Calculated properties

| crystal | case | theory | remark | ¹¹⁵In nuclear quadrupole coupling constant (C_Q) [MHz] |
|---|---|---|---|---|
| amorphous InGaZnO4 of low density (5.53 g/cm³) | In atom (bonded to 5 O; 3.78 Å from the defect) at an O vacancy (charge +2; the missing O was bonded to 2 Ga and 1 Zn; nearest metals Ga at 1.8 Å, Zn at 2.0 Å, Ga at 2.1 Å, Ga at 3.3 Å and Ga at 3.7 Å) | LAK on r2SCAN geometries | such values missed their lab check, which had only other elements; a learned potential made the glass | 327 |
| amorphous mixed oxide of indium, gallium and zinc in the atomic proportions 1:4:1 | In atom (bonded to 5 O; 2.91 Å from the defect) at an O vacancy (charge +2; the missing O was bonded to 1 In and 2 Ga; nearest metals Ga at 2.1 Å, Ga at 2.3 Å, Ga at 2.5 Å, In at 2.9 Å and Ga at 2.9 Å) | HSE06 on r2SCAN geometries | such values missed their lab check, which had only other elements; a learned potential made the glass | -157 |